Calculated properties

Task: estimate the PET-OMat-S (machine-learned potential) result for Zn2Co3FeTi6 (I4mm, tetragonal) (remark: doubtful: the cell and its end members may not have kept one structure).
Answer: mixing enthalpy with respect to P4/mmm Ti3Fe2Zn and P4/mmm Ti3Co2Zn -0.208 meV atom⁻¹